At the r2SCAN level, anti-Ruddlesden–Popper Ca4As2O in I4/mmm (gap: HSE06, wavelength: 589, thickness: 500) shows a calculated Kane energy EP of the lowest direct interband transition of 4.29 eV. At the r2SCAN level, BaHfN2 in P4/nmm (gap: HSE06, wavelength: 450, thickness: 500) shows a calculated Kane energy EP of the lowest direct interband transition of 2.22 eV.